DFT results

At the DD-PBE0 on HSE06 geometries level, scandium replacing tin (Sc_Sn) in rutile SnO2 (charge +1, spin 1, about C2v symmetry, nucleus: Sn with 6 O at 2.04 to 2.09 Å, 4.81 Å from the atom with the most spin, mean of 4 alike) (remark: the isotropic part lacks core polarization) shows a Fermi contact term of the ¹¹⁹Sn hyperfine interaction of 8.01 MHz and an anisotropic ¹¹⁹Sn hyperfine coupling constant b (A∥ = a + 2b) of -0.40 MHz.

According to DD-PBE0 on HSE06 geometries, a complex of carbon replacing oxygen and tin replacing gallium (C_O–Sn_Ga) in β-Ga2O3 (charge 0, spin 1/2, on the Ga site with 6 O at a mean 2.00 Å and the O site with 3 Ga at a mean 1.87 Å, about Cs symmetry, nucleus: Sn with 1 C at 2.01 Å and 5 O at 2.05 to 2.18 Å, part of the defect, 2.01 Å from the atom with the most spin) (remark: this charge is never the stable one; the isotropic part lacks core polarization) has a Fermi contact term of the ¹¹⁹Sn hyperfine interaction of 701 MHz and an anisotropic ¹¹⁹Sn hyperfine coupling constant b (A∥ = a + 2b) of -21.4 MHz.